Relaxed structures from a DFT study of the step H* + H* → H2(g) (at neighbouring atoms of two dimers in one row (Si-H and Sn-H)) on H-covered Si(001)-2×1

They can include metastable forms, forms that only their symmetry keeps from distorting, and reference structures, such as a clean host or a free molecule. Many lattices were held, and may come from another functional. Learned potentials proposed many of the starting structures, and made any amorphous part.

A slab (48 H, 111 Si and 1 Sn atoms), relaxed in r2SCAN+rVV10 with the first 64 atoms held:
160
Lattice="15.3748 0 0 0 15.3748 0 0 0 21" pbc="T T F"
H 1.922 0.789 4.75
H 5.766 0.789 4.75
H 9.609 0.789 4.75
H 13.453 0.789 4.75
H 1.922 3.055 4.75
H 5.766 3.055 4.75
H 9.609 3.055 4.75
H 13.453 3.055 4.75
H 1.922 4.633 4.75
H 5.766 4.633 4.75
H 9.609 4.633 4.75
H 13.453 4.633 4.75
H 1.922 6.899 4.75
H 5.766 6.899 4.75
H 9.609 6.899 4.75
H 13.453 6.899 4.75
H 1.922 8.476 4.75
H 5.766 8.476 4.75
H 9.609 8.476 4.75
H 13.453 8.476 4.75
H 1.922 10.742 4.75
H 5.766 10.742 4.75
H 9.609 10.742 4.75
H 13.453 10.742 4.75
H 1.922 12.32 4.75
H 5.766 12.32 4.75
H 9.609 12.32 4.75
H 13.453 12.32 4.75
H 1.922 14.586 4.75
H 5.766 14.586 4.75
H 9.609 14.586 4.75
H 13.453 14.586 4.75
Si 1.922 1.922 5.718
Si 5.766 1.922 5.718
Si 9.609 1.922 5.718
Si 13.453 1.922 5.718
Si 1.922 5.766 5.718
Si 5.766 5.766 5.718
Si 9.609 5.766 5.718
Si 13.453 5.766 5.718
Si 1.922 9.609 5.718
Si 5.766 9.609 5.718
Si 9.609 9.609 5.718
Si 13.453 9.609 5.718
Si 1.922 13.453 5.718
Si 5.766 13.453 5.718
Si 9.609 13.453 5.718
Si 13.453 13.453 5.718
Si 0 1.922 7.077
Si 3.844 1.922 7.077
Si 7.687 1.922 7.077
Si 11.531 1.922 7.077
Si 0 5.766 7.077
Si 3.844 5.766 7.077
Si 7.687 5.766 7.077
Si 11.531 5.766 7.077
Si 0 9.609 7.077
Si 3.844 9.609 7.077
Si 7.687 9.609 7.077
Si 11.531 9.609 7.077
Si 0 13.453 7.077
Si 3.844 13.453 7.077
Si 7.687 13.453 7.077
Si 11.531 13.453 7.077
Si 3.873 0.002 8.429
Si 7.66 -0.001 8.436
Si 11.563 0 8.433
Si 15.344 0.001 8.43
Si 3.875 3.844 8.431
Si 7.655 3.844 8.431
Si 11.567 3.844 8.429
Si 15.343 3.844 8.432
Si 3.873 7.685 8.429
Si 7.66 7.689 8.436
Si 11.563 7.688 8.433
Si 15.344 7.686 8.43
Si 3.878 11.531 8.436
Si 7.655 11.531 8.436
Si 11.556 11.531 8.44
Si 15.34 11.531 8.433
Si 1.922 0.001 9.705
Si 1.922 3.844 9.705
Si 9.613 3.844 9.697
Si 1.922 7.686 9.705
Si 9.614 7.697 9.717
Si 1.921 11.531 9.705
Si 9.601 11.531 9.723
Si 9.614 15.365 9.717
Si 5.761 0.007 9.864
Si 13.456 0.004 9.866
Si 5.763 3.844 9.869
Si 13.455 3.844 9.871
Si 5.761 7.68 9.864
Si 13.456 7.683 9.866
Si 5.769 11.531 9.88
Si 13.45 11.531 9.875
Si 1.923 1.922 11.019
Si 9.613 1.925 11.014
Si 1.923 5.765 11.019
Si 9.613 5.762 11.014
Si 1.919 9.608 11.018
Si 9.604 9.615 11.049
Si 9.604 13.447 11.049
Si 1.919 13.454 11.018
Si 5.763 1.925 11.27
Si 13.456 1.923 11.27
Si 5.763 5.762 11.27
Si 13.456 5.765 11.27
Si 5.752 9.594 11.266
Si 13.456 9.6 11.267
Si 5.752 13.468 11.266
Si 13.456 13.462 11.267
Si 0.11 1.922 12.511
Si 3.734 1.923 12.513
Si 7.799 1.948 12.501
Si 11.425 1.925 12.507
Si 7.799 5.739 12.5
Si 0.11 5.765 12.511
Si 3.734 5.765 12.513
Si 11.425 5.763 12.507
Si 7.767 9.52 12.509
Si 0.108 9.607 12.51
Si 3.729 9.606 12.512
Si 11.438 9.604 12.523
Si 0.108 13.455 12.511
Si 3.729 13.456 12.512
Si 7.767 13.542 12.509
Si 11.438 13.459 12.523
Si 0.716 0.001 13.73
Si 3.124 0.002 13.732
Si 10.814 0.01 13.733
Si 8.405 0.055 13.729
Si 0.718 3.844 13.73
Si 3.125 3.844 13.731
Si 8.411 3.844 13.728
Si 10.817 3.844 13.729
Si 8.405 7.632 13.729
Si 0.717 7.686 13.73
Si 3.124 7.686 13.731
Si 10.814 7.677 13.733
Si 0.716 11.531 13.727
Si 3.125 11.531 13.727
Si 11.002 11.531 13.792
Sn 8.382 11.531 13.98
H 0.18 0.001 15.123
H 3.659 0 15.125
H 7.867 0.046 15.121
H 11.344 0.021 15.128
H 0.182 3.843 15.123
H 3.66 3.844 15.125
H 7.869 3.844 15.119
H 11.354 3.844 15.122
H 7.867 7.64 15.121
H 0.181 7.686 15.123
H 3.659 7.688 15.125
H 11.344 7.667 15.128
H 0.183 11.53 15.121
H 3.658 11.531 15.121
H 11.687 11.531 15.118
H 7.749 11.531 15.575

A slab (48 H, 111 Si and 1 Sn atoms), relaxed in rev-vdW-DF2 with the first 64 atoms held:
160
Lattice="15.3748 0 0 0 15.3748 0 0 0 21" pbc="T T F"
H 1.922 0.789 4.75
H 5.766 0.789 4.75
H 9.609 0.789 4.75
H 13.453 0.789 4.75
H 1.922 3.055 4.75
H 5.766 3.055 4.75
H 9.609 3.055 4.75
H 13.453 3.055 4.75
H 1.922 4.633 4.75
H 5.766 4.633 4.75
H 9.609 4.633 4.75
H 13.453 4.633 4.75
H 1.922 6.899 4.75
H 5.766 6.899 4.75
H 9.609 6.899 4.75
H 13.453 6.899 4.75
H 1.922 8.476 4.75
H 5.766 8.476 4.75
H 9.609 8.476 4.75
H 13.453 8.476 4.75
H 1.922 10.742 4.75
H 5.766 10.742 4.75
H 9.609 10.742 4.75
H 13.453 10.742 4.75
H 1.922 12.32 4.75
H 5.766 12.32 4.75
H 9.609 12.32 4.75
H 13.453 12.32 4.75
H 1.922 14.586 4.75
H 5.766 14.586 4.75
H 9.609 14.586 4.75
H 13.453 14.586 4.75
Si 1.922 1.922 5.718
Si 5.766 1.922 5.718
Si 9.609 1.922 5.718
Si 13.453 1.922 5.718
Si 1.922 5.766 5.718
Si 5.766 5.766 5.718
Si 9.609 5.766 5.718
Si 13.453 5.766 5.718
Si 1.922 9.609 5.718
Si 5.766 9.609 5.718
Si 9.609 9.609 5.718
Si 13.453 9.609 5.718
Si 1.922 13.453 5.718
Si 5.766 13.453 5.718
Si 9.609 13.453 5.718
Si 13.453 13.453 5.718
Si 0 1.922 7.077
Si 3.844 1.922 7.077
Si 7.687 1.922 7.077
Si 11.531 1.922 7.077
Si 0 5.766 7.077
Si 3.844 5.766 7.077
Si 7.687 5.766 7.077
Si 11.531 5.766 7.077
Si 0 9.609 7.077
Si 3.844 9.609 7.077
Si 7.687 9.609 7.077
Si 11.531 9.609 7.077
Si 0 13.453 7.077
Si 3.844 13.453 7.077
Si 7.687 13.453 7.077
Si 11.531 13.453 7.077
Si 3.873 0.002 8.44
Si 7.66 -0.001 8.447
Si 11.562 0 8.445
Si 15.344 0.001 8.441
Si 3.875 3.844 8.442
Si 7.655 3.844 8.443
Si 11.568 3.844 8.44
Si 15.344 3.844 8.444
Si 3.873 7.685 8.44
Si 7.66 7.689 8.447
Si 11.562 7.688 8.445
Si 15.344 7.686 8.441
Si 3.878 11.531 8.447
Si 7.655 11.531 8.447
Si 15.339 11.531 8.445
Si 11.556 11.531 8.451
Si 1.922 0.001 9.728
Si 1.922 3.844 9.729
Si 9.614 3.844 9.719
Si 1.921 7.686 9.728
Si 9.614 7.697 9.74
Si 1.92 11.531 9.728
Si 9.601 11.531 9.744
Si 9.614 15.365 9.74
Si 5.761 0.007 9.883
Si 13.456 0.005 9.886
Si 5.763 3.844 9.888
Si 13.455 3.844 9.891
Si 5.761 7.68 9.883
Si 13.456 7.683 9.885
Si 5.769 11.531 9.899
Si 13.45 11.531 9.895
Si 9.614 1.925 11.046
Si 9.614 5.762 11.046
Si 1.922 1.922 11.053
Si 1.922 5.765 11.053
Si 1.918 9.608 11.051
Si 9.604 9.616 11.082
Si 9.605 13.446 11.082
Si 1.918 13.454 11.051
Si 5.764 1.925 11.299
Si 13.456 1.923 11.299
Si 5.764 5.762 11.298
Si 13.456 5.765 11.298
Si 5.751 9.594 11.293
Si 13.455 9.599 11.294
Si 5.751 13.468 11.293
Si 13.455 13.463 11.294
Si 7.797 1.949 12.541
Si 11.427 1.925 12.548
Si 7.796 5.738 12.541
Si 11.427 5.763 12.548
Si 7.763 9.521 12.549
Si 7.764 13.541 12.549
Si 0.107 1.922 12.552
Si 3.737 1.923 12.553
Si 0.107 5.765 12.552
Si 3.737 5.765 12.553
Si 0.104 9.607 12.551
Si 3.731 9.606 12.552
Si 11.441 9.604 12.563
Si 0.104 13.455 12.551
Si 3.731 13.456 12.552
Si 11.441 13.458 12.563
Si 0.711 0.001 13.783
Si 3.128 0.002 13.784
Si 10.818 0.01 13.784
Si 8.4 0.055 13.78
Si 0.713 3.844 13.783
Si 3.13 3.844 13.783
Si 8.407 3.844 13.782
Si 10.822 3.844 13.781
Si 8.4 7.632 13.78
Si 0.711 7.686 13.783
Si 3.128 7.686 13.784
Si 10.818 7.677 13.784
Si 0.71 11.531 13.778
Si 3.128 11.531 13.779
Si 11.007 11.531 13.845
Sn 8.373 11.531 14.04
H 0.164 0 15.185
H 3.675 0 15.186
H 7.85 0.047 15.181
H 11.359 0.021 15.189
H 0.166 3.843 15.185
H 3.676 3.844 15.186
H 7.853 3.843 15.181
H 11.371 3.844 15.183
H 7.85 7.639 15.181
H 0.164 7.686 15.185
H 3.675 7.688 15.186
H 11.359 7.667 15.189
H 0.166 11.531 15.182
H 3.674 11.531 15.182
H 11.706 11.531 15.177
H 7.726 11.53 15.646

A slab (48 H, 111 Si and 1 Sn atoms), relaxed in PBEsol with the first 64 atoms held:
160
Lattice="15.3748 0 0 0 15.3748 0 0 0 21" pbc="T T F"
H 1.922 0.789 4.75
H 5.766 0.789 4.75
H 9.609 0.789 4.75
H 13.453 0.789 4.75
H 1.922 3.055 4.75
H 5.766 3.055 4.75
H 9.609 3.055 4.75
H 13.453 3.055 4.75
H 1.922 4.633 4.75
H 5.766 4.633 4.75
H 9.609 4.633 4.75
H 13.453 4.633 4.75
H 1.922 6.899 4.75
H 5.766 6.899 4.75
H 9.609 6.899 4.75
H 13.453 6.899 4.75
H 1.922 8.476 4.75
H 5.766 8.476 4.75
H 9.609 8.476 4.75
H 13.453 8.476 4.75
H 1.922 10.742 4.75
H 5.766 10.742 4.75
H 9.609 10.742 4.75
H 13.453 10.742 4.75
H 1.922 12.32 4.75
H 5.766 12.32 4.75
H 9.609 12.32 4.75
H 13.453 12.32 4.75
H 1.922 14.586 4.75
H 5.766 14.586 4.75
H 9.609 14.586 4.75
H 13.453 14.586 4.75
Si 1.922 1.922 5.718
Si 5.766 1.922 5.718
Si 9.609 1.922 5.718
Si 13.453 1.922 5.718
Si 1.922 5.766 5.718
Si 5.766 5.766 5.718
Si 9.609 5.766 5.718
Si 13.453 5.766 5.718
Si 1.922 9.609 5.718
Si 5.766 9.609 5.718
Si 9.609 9.609 5.718
Si 13.453 9.609 5.718
Si 1.922 13.453 5.718
Si 5.766 13.453 5.718
Si 9.609 13.453 5.718
Si 13.453 13.453 5.718
Si 0 1.922 7.077
Si 3.844 1.922 7.077
Si 7.687 1.922 7.077
Si 11.531 1.922 7.077
Si 0 5.766 7.077
Si 3.844 5.766 7.077
Si 7.687 5.766 7.077
Si 11.531 5.766 7.077
Si 0 9.609 7.077
Si 3.844 9.609 7.077
Si 7.687 9.609 7.077
Si 11.531 9.609 7.077
Si 0 13.453 7.077
Si 3.844 13.453 7.077
Si 7.687 13.453 7.077
Si 11.531 13.453 7.077
Si 3.876 0.002 8.428
Si 7.658 -0.001 8.436
Si 11.564 0 8.433
Si 15.342 0.001 8.429
Si 3.877 3.844 8.43
Si 7.653 3.844 8.431
Si 11.569 3.844 8.429
Si 15.341 3.844 8.431
Si 3.876 7.685 8.428
Si 7.658 7.689 8.436
Si 11.564 7.688 8.433
Si 15.342 7.686 8.429
Si 3.88 11.531 8.435
Si 7.653 11.531 8.435
Si 11.558 11.531 8.439
Si 15.337 11.531 8.433
Si 1.922 0.001 9.702
Si 1.922 3.844 9.702
Si 9.613 3.844 9.695
Si 1.922 7.687 9.702
Si 9.614 7.697 9.715
Si 1.921 11.531 9.702
Si 9.602 11.531 9.721
Si 9.614 15.365 9.715
Si 5.761 0.006 9.865
Si 13.456 0.004 9.867
Si 5.763 3.844 9.869
Si 13.454 3.844 9.871
Si 5.761 7.681 9.865
Si 13.456 7.683 9.867
Si 5.769 11.531 9.88
Si 13.45 11.531 9.876
Si 1.922 1.922 11.018
Si 9.613 1.925 11.014
Si 1.922 5.765 11.018
Si 9.613 5.763 11.014
Si 1.919 9.609 11.017
Si 9.605 9.615 11.049
Si 9.605 13.447 11.049
Si 1.919 13.454 11.017
Si 5.763 1.925 11.269
Si 13.455 1.923 11.269
Si 5.763 5.762 11.269
Si 13.455 5.765 11.269
Si 5.752 9.595 11.265
Si 13.456 9.6 11.266
Si 5.752 13.467 11.265
Si 13.456 13.462 11.265
Si 0.109 1.922 12.508
Si 3.735 1.922 12.509
Si 7.797 1.948 12.498
Si 11.425 1.925 12.505
Si 7.797 5.74 12.498
Si 0.109 5.765 12.508
Si 3.735 5.765 12.509
Si 11.425 5.763 12.505
Si 7.768 9.523 12.507
Si 0.107 9.607 12.507
Si 3.729 9.607 12.509
Si 11.439 9.604 12.52
Si 0.107 13.455 12.507
Si 3.729 13.456 12.509
Si 7.768 13.54 12.507
Si 11.44 13.459 12.52
Si 0.72 0.001 13.723
Si 3.12 0.002 13.725
Si 10.81 0.01 13.726
Si 8.409 0.054 13.723
Si 0.721 3.844 13.723
Si 3.121 3.844 13.724
Si 8.414 3.844 13.723
Si 10.813 3.844 13.723
Si 8.409 7.633 13.724
Si 0.72 7.686 13.724
Si 3.12 7.686 13.725
Si 10.81 7.678 13.726
Si 0.719 11.531 13.72
Si 3.12 11.531 13.721
Si 10.997 11.531 13.786
Sn 8.39 11.532 13.971
H 0.185 0.001 15.131
H 3.655 0.001 15.133
H 7.871 0.045 15.13
H 11.34 0.022 15.136
H 0.187 3.843 15.131
H 3.655 3.844 15.132
H 7.872 3.843 15.128
H 11.349 3.844 15.131
H 7.871 7.642 15.131
H 0.185 7.686 15.132
H 3.655 7.688 15.133
H 11.34 7.667 15.136
H 0.186 11.53 15.129
H 3.653 11.531 15.13
H 11.676 11.532 15.13
H 7.763 11.531 15.573

A slab (46 H, 111 Si and 1 Sn atoms), relaxed in r2SCAN+rVV10 with the first 64 atoms held:
158
Lattice="15.3748 0 0 0 15.3748 0 0 0 20" pbc="T T F"
H 1.922 0.789 4.75
H 5.766 0.789 4.75
H 9.609 0.789 4.75
H 13.453 0.789 4.75
H 1.922 3.055 4.75
H 5.766 3.055 4.75
H 9.609 3.055 4.75
H 13.453 3.055 4.75
H 1.922 4.633 4.75
H 5.766 4.633 4.75
H 9.609 4.633 4.75
H 13.453 4.633 4.75
H 1.922 6.899 4.75
H 5.766 6.899 4.75
H 9.609 6.899 4.75
H 13.453 6.899 4.75
H 1.922 8.476 4.75
H 5.766 8.476 4.75
H 9.609 8.476 4.75
H 13.453 8.476 4.75
H 1.922 10.742 4.75
H 5.766 10.742 4.75
H 9.609 10.742 4.75
H 13.453 10.742 4.75
H 1.922 12.32 4.75
H 5.766 12.32 4.75
H 9.609 12.32 4.75
H 13.453 12.32 4.75
H 1.922 14.586 4.75
H 5.766 14.586 4.75
H 9.609 14.586 4.75
H 13.453 14.586 4.75
Si 1.922 1.922 5.718
Si 5.766 1.922 5.718
Si 9.609 1.922 5.718
Si 13.453 1.922 5.718
Si 1.922 5.766 5.718
Si 5.766 5.766 5.718
Si 9.609 5.766 5.718
Si 13.453 5.766 5.718
Si 1.922 9.609 5.718
Si 5.766 9.609 5.718
Si 9.609 9.609 5.718
Si 13.453 9.609 5.718
Si 1.922 13.453 5.718
Si 5.766 13.453 5.718
Si 9.609 13.453 5.718
Si 13.453 13.453 5.718
Si 0 1.922 7.077
Si 3.844 1.922 7.077
Si 7.687 1.922 7.077
Si 11.531 1.922 7.077
Si 0 5.766 7.077
Si 3.844 5.766 7.077
Si 7.687 5.766 7.077
Si 11.531 5.766 7.077
Si 0 9.609 7.077
Si 3.844 9.609 7.077
Si 7.687 9.609 7.077
Si 11.531 9.609 7.077
Si 0 13.453 7.077
Si 3.844 13.453 7.077
Si 7.687 13.453 7.077
Si 11.531 13.453 7.077
Si 3.88 0.001 8.433
Si 7.66 -0.001 8.438
Si 11.562 0 8.435
Si 15.345 0.001 8.43
Si 3.867 3.841 8.425
Si 7.649 3.844 8.428
Si 11.568 3.847 8.431
Si 15.343 3.843 8.429
Si 3.874 7.687 8.428
Si 7.663 7.69 8.437
Si 11.569 7.689 8.432
Si 15.347 7.687 8.428
Si 3.875 11.533 8.433
Si 7.651 11.529 8.44
Si 11.552 11.525 8.449
Si 15.339 11.532 8.432
Si 1.924 -0.001 9.703
Si 1.92 3.841 9.705
Si 9.605 3.831 9.696
Si 1.923 7.689 9.705
Si 9.62 7.715 9.718
Si 1.919 11.535 9.703
Si 9.592 11.535 9.738
Si 9.613 15.352 9.718
Si 13.457 -0.001 9.866
Si 5.753 3.829 9.857
Si 13.459 3.838 9.868
Si 5.764 7.692 9.862
Si 13.461 7.69 9.867
Si 5.759 11.547 9.876
Si 13.454 11.538 9.875
Si 5.768 15.369 9.875
Si 1.924 1.919 11.019
Si 9.613 1.915 11.015
Si 1.922 5.765 11.015
Si 9.637 5.772 11.002
Si 1.921 9.612 11.016
Si 1.925 13.454 11.021
Si 9.623 9.61 11.092
Si 9.594 13.444 11.066
Si 5.731 5.756 11.237
Si 5.766 1.921 11.271
Si 13.458 1.919 11.269
Si 13.475 5.763 11.258
Si 5.745 9.611 11.255
Si 13.468 9.61 11.266
Si 5.79 13.464 11.291
Si 13.449 13.463 11.274
Si 0.112 1.919 12.511
Si 3.735 1.918 12.512
Si 7.801 1.926 12.506
Si 11.427 1.913 12.506
Si 7.753 5.685 12.467
Si 0.117 5.765 12.514
Si 3.727 5.762 12.514
Si 11.453 5.754 12.498
Si 0.115 9.613 12.511
Si 3.729 9.616 12.51
Si 11.472 9.669 12.544
Si 11.431 13.44 12.526
Si 0.108 13.455 12.507
Si 3.743 13.455 12.506
Si 7.72 9.719 12.558
Si 7.797 13.43 12.563
Si 8.526 7.706 13.232
Si 8.397 0.009 13.715
Si 0.719 3.84 13.73
Si 3.126 3.838 13.731
Si 8.435 3.828 13.73
Si 10.837 3.841 13.723
Si 0.722 7.69 13.727
Si 3.131 7.691 13.726
Si 10.87 7.701 13.68
Si 0.72 11.536 13.729
Si 3.128 11.539 13.73
Si 0.72 15.372 13.73
Si 3.128 15.371 13.73
Si 10.808 15.372 13.727
Si 10.929 11.555 13.83
Sn 8.264 11.566 14.402
H 0.184 0.001 15.123
H 3.662 0.002 15.123
H 7.879 0.042 15.117
H 11.341 0.022 15.121
H 0.184 3.844 15.123
H 3.662 3.845 15.124
H 7.881 3.877 15.113
H 11.364 3.856 15.119
H 0.191 7.686 15.122
H 3.666 7.687 15.119
H 11.158 7.651 15.142
H 0.184 11.531 15.122
H 3.664 11.531 15.123
H 11.757 11.551 15.076

A slab (46 H, 111 Si and 1 Sn atoms), relaxed in rev-vdW-DF2 with the first 64 atoms held:
158
Lattice="15.3748 0 0 0 15.3748 0 0 0 20" pbc="T T F"
H 1.922 0.789 4.75
H 5.766 0.789 4.75
H 9.609 0.789 4.75
H 13.453 0.789 4.75
H 1.922 3.055 4.75
H 5.766 3.055 4.75
H 9.609 3.055 4.75
H 13.453 3.055 4.75
H 1.922 4.633 4.75
H 5.766 4.633 4.75
H 9.609 4.633 4.75
H 13.453 4.633 4.75
H 1.922 6.899 4.75
H 5.766 6.899 4.75
H 9.609 6.899 4.75
H 13.453 6.899 4.75
H 1.922 8.476 4.75
H 5.766 8.476 4.75
H 9.609 8.476 4.75
H 13.453 8.476 4.75
H 1.922 10.742 4.75
H 5.766 10.742 4.75
H 9.609 10.742 4.75
H 13.453 10.742 4.75
H 1.922 12.32 4.75
H 5.766 12.32 4.75
H 9.609 12.32 4.75
H 13.453 12.32 4.75
H 1.922 14.586 4.75
H 5.766 14.586 4.75
H 9.609 14.586 4.75
H 13.453 14.586 4.75
Si 1.922 1.922 5.718
Si 5.766 1.922 5.718
Si 9.609 1.922 5.718
Si 13.453 1.922 5.718
Si 1.922 5.766 5.718
Si 5.766 5.766 5.718
Si 9.609 5.766 5.718
Si 13.453 5.766 5.718
Si 1.922 9.609 5.718
Si 5.766 9.609 5.718
Si 9.609 9.609 5.718
Si 13.453 9.609 5.718
Si 1.922 13.453 5.718
Si 5.766 13.453 5.718
Si 9.609 13.453 5.718
Si 13.453 13.453 5.718
Si 0 1.922 7.077
Si 3.844 1.922 7.077
Si 7.687 1.922 7.077
Si 11.531 1.922 7.077
Si 0 5.766 7.077
Si 3.844 5.766 7.077
Si 7.687 5.766 7.077
Si 11.531 5.766 7.077
Si 0 9.609 7.077
Si 3.844 9.609 7.077
Si 7.687 9.609 7.077
Si 11.531 9.609 7.077
Si 0 13.453 7.077
Si 3.844 13.453 7.077
Si 7.687 13.453 7.077
Si 11.531 13.453 7.077
Si 3.881 0.001 8.445
Si 11.561 -0.001 8.447
Si 15.346 0.001 8.442
Si 3.866 3.841 8.436
Si 7.649 3.844 8.439
Si 11.567 3.847 8.443
Si 15.343 3.843 8.44
Si 3.874 7.687 8.439
Si 7.663 7.69 8.448
Si 11.567 7.689 8.444
Si 15.347 7.687 8.44
Si 3.874 11.533 8.443
Si 15.34 11.532 8.443
Si 7.661 -0.001 8.45
Si 7.65 11.529 8.45
Si 11.554 11.525 8.458
Si 1.919 3.84 9.728
Si 9.604 3.83 9.718
Si 1.924 7.69 9.727
Si 9.618 7.715 9.743
Si 1.92 11.536 9.725
Si 9.613 15.35 9.744
Si 1.925 15.373 9.726
Si 9.594 11.538 9.754
Si 13.458 -0.001 9.884
Si 5.752 3.827 9.875
Si 13.459 3.837 9.888
Si 5.765 7.692 9.88
Si 13.461 7.69 9.885
Si 5.758 11.548 9.894
Si 13.455 11.538 9.893
Si 5.77 15.367 9.896
Si 9.613 1.914 11.049
Si 1.922 5.765 11.047
Si 9.636 5.772 11.037
Si 1.923 9.614 11.048
Si 1.924 1.918 11.052
Si 9.629 9.615 11.119
Si 9.592 13.44 11.103
Si 1.926 13.455 11.055
Si 5.766 1.92 11.299
Si 13.458 1.917 11.297
Si 5.73 5.754 11.262
Si 13.476 5.762 11.284
Si 5.748 9.611 11.28
Si 13.47 9.61 11.292
Si 5.796 13.461 11.323
Si 13.448 13.463 11.301
Si 7.798 1.92 12.546
Si 11.43 1.91 12.546
Si 7.747 5.678 12.509
Si 11.457 5.751 12.537
Si 0.114 9.614 12.55
Si 3.735 9.617 12.549
Si 0.106 13.455 12.546
Si 3.749 13.454 12.545
Si 0.109 1.918 12.551
Si 3.739 1.917 12.552
Si 0.115 5.765 12.553
Si 3.73 5.761 12.553
Si 7.725 9.74 12.59
Si 11.478 9.674 12.583
Si 7.797 13.402 12.616
Si 11.435 13.435 12.567
Si 8.522 7.71 13.273
Si 10.878 7.702 13.724
Si 0.714 3.84 13.78
Si 3.13 3.837 13.782
Si 8.433 3.822 13.784
Si 10.845 3.839 13.776
Si 0.719 7.691 13.777
Si 3.136 7.691 13.776
Si 0.716 11.537 13.78
Si 3.133 11.539 13.781
Si 0.716 15.371 13.781
Si 3.133 15.37 13.781
Si 8.391 15.373 13.763
Si 10.811 15.368 13.777
Si 10.93 11.554 13.888
Sn 8.251 11.548 14.505
H 11.792 11.549 15.127
H 0.169 0 15.184
H 3.678 0.001 15.184
H 7.866 0.04 15.175
H 11.355 0.021 15.181
H 0.168 3.844 15.183
H 3.677 3.846 15.184
H 7.867 3.872 15.177
H 11.382 3.855 15.182
H 0.177 7.687 15.182
H 3.682 7.687 15.179
H 11.168 7.652 15.2
H 0.169 11.531 15.182
H 3.681 11.531 15.183

A slab (46 H, 111 Si and 1 Sn atoms), relaxed in PBEsol with the first 64 atoms held:
158
Lattice="15.3748 0 0 0 15.3748 0 0 0 20" pbc="T T F"
H 1.922 0.789 4.75
H 5.766 0.789 4.75
H 9.609 0.789 4.75
H 13.453 0.789 4.75
H 1.922 3.055 4.75
H 5.766 3.055 4.75
H 9.609 3.055 4.75
H 13.453 3.055 4.75
H 1.922 4.633 4.75
H 5.766 4.633 4.75
H 9.609 4.633 4.75
H 13.453 4.633 4.75
H 1.922 6.899 4.75
H 5.766 6.899 4.75
H 9.609 6.899 4.75
H 13.453 6.899 4.75
H 1.922 8.476 4.75
H 5.766 8.476 4.75
H 9.609 8.476 4.75
H 13.453 8.476 4.75
H 1.922 10.742 4.75
H 5.766 10.742 4.75
H 9.609 10.742 4.75
H 13.453 10.742 4.75
H 1.922 12.32 4.75
H 5.766 12.32 4.75
H 9.609 12.32 4.75
H 13.453 12.32 4.75
H 1.922 14.586 4.75
H 5.766 14.586 4.75
H 9.609 14.586 4.75
H 13.453 14.586 4.75
Si 1.922 1.922 5.718
Si 5.766 1.922 5.718
Si 9.609 1.922 5.718
Si 13.453 1.922 5.718
Si 1.922 5.766 5.718
Si 5.766 5.766 5.718
Si 9.609 5.766 5.718
Si 13.453 5.766 5.718
Si 1.922 9.609 5.718
Si 5.766 9.609 5.718
Si 9.609 9.609 5.718
Si 13.453 9.609 5.718
Si 1.922 13.453 5.718
Si 5.766 13.453 5.718
Si 9.609 13.453 5.718
Si 13.453 13.453 5.718
Si 0 1.922 7.077
Si 3.844 1.922 7.077
Si 7.687 1.922 7.077
Si 11.531 1.922 7.077
Si 0 5.766 7.077
Si 3.844 5.766 7.077
Si 7.687 5.766 7.077
Si 11.531 5.766 7.077
Si 0 9.609 7.077
Si 3.844 9.609 7.077
Si 7.687 9.609 7.077
Si 11.531 9.609 7.077
Si 0 13.453 7.077
Si 3.844 13.453 7.077
Si 7.687 13.453 7.077
Si 11.531 13.453 7.077
Si 3.883 0.001 8.433
Si 7.659 -0.001 8.438
Si 11.564 0 8.434
Si 15.343 0.001 8.429
Si 3.868 3.841 8.423
Si 7.647 3.844 8.427
Si 11.569 3.847 8.43
Si 15.341 3.843 8.428
Si 3.877 7.687 8.428
Si 7.662 7.69 8.437
Si 11.57 7.689 8.432
Si 15.345 7.687 8.428
Si 3.877 11.533 8.431
Si 7.649 11.529 8.439
Si 11.553 11.525 8.447
Si 15.337 11.532 8.431
Si 1.924 -0.002 9.7
Si 1.919 3.841 9.703
Si 9.605 3.832 9.693
Si 1.924 7.689 9.703
Si 9.62 7.717 9.718
Si 1.92 11.535 9.7
Si 9.592 11.535 9.734
Si 9.613 15.351 9.717
Si 13.457 -0.001 9.866
Si 5.752 3.828 9.855
Si 13.458 3.837 9.868
Si 5.766 7.694 9.862
Si 13.461 7.691 9.867
Si 5.758 11.55 9.875
Si 13.454 11.539 9.874
Si 5.769 15.368 9.876
Si 1.923 1.919 11.017
Si 9.611 1.915 11.015
Si 1.922 5.765 11.015
Si 9.635 5.773 11.002
Si 1.923 9.613 11.015
Si 1.925 13.454 11.019
Si 9.621 9.611 11.093
Si 9.593 13.443 11.066
Si 5.728 5.756 11.231
Si 5.765 1.921 11.269
Si 13.457 1.918 11.267
Si 13.476 5.763 11.254
Si 5.747 9.615 11.253
Si 13.469 9.612 11.263
Si 5.794 13.463 11.292
Si 13.448 13.462 11.272
Si 0.11 1.918 12.507
Si 3.736 1.918 12.507
Si 7.798 1.925 12.504
Si 11.427 1.911 12.502
Si 7.748 5.682 12.46
Si 0.116 5.765 12.51
Si 3.728 5.762 12.511
Si 11.455 5.753 12.492
Si 0.115 9.614 12.507
Si 3.732 9.617 12.506
Si 11.475 9.677 12.54
Si 11.431 13.437 12.523
Si 0.107 13.455 12.502
Si 3.745 13.455 12.501
Si 7.721 9.752 12.558
Si 7.799 13.413 12.566
Si 8.537 7.718 13.181
Si 8.399 0.002 13.706
Si 0.722 3.84 13.722
Si 3.122 3.838 13.723
Si 8.441 3.828 13.723
Si 10.836 3.841 13.716
Si 0.727 7.691 13.719
Si 3.127 7.692 13.719
Si 10.869 7.704 13.663
Si 0.723 11.537 13.721
Si 3.124 11.54 13.722
Si 0.724 15.372 13.721
Si 3.123 15.371 13.721
Si 10.802 15.369 13.718
Si 10.911 11.556 13.826
Sn 8.267 11.568 14.42
H 0.189 0 15.13
H 3.657 0.002 15.13
H 7.886 0.036 15.124
H 11.334 0.022 15.128
H 0.188 3.843 15.131
H 3.656 3.845 15.131
H 7.886 3.882 15.121
H 11.36 3.856 15.128
H 0.198 7.687 15.13
H 3.661 7.688 15.128
H 11.129 7.651 15.145
H 0.188 11.532 15.129
H 3.661 11.532 15.129
H 11.746 11.552 15.085
